{"formula": "CuMgTiZn", "sg": "No. 216", "xc": "HSE06 hybrid DFT", "cell volume per atom [A^3/atom]": 15.3}
{"formula": "PbSi₇", "sg": "No. 35", "xc": "DFT-LDA", "density of states within about 0.2 eV of the Fermi energy [states/eV per atom]": 0.104}
{"formula": "CdGa₄", "sg": "No. 12", "xc": "HSE06 hybrid DFT", "computed band-gap energy [eV]": 0.00}
{"formula": "CoCuGaSc", "sg": "No. 216", "case": "lattice parameters set to ScIrCoGa values", "xc": "DFT (PBEsol)", "net magnetic moment μ [μ_B/atom]": 0.02}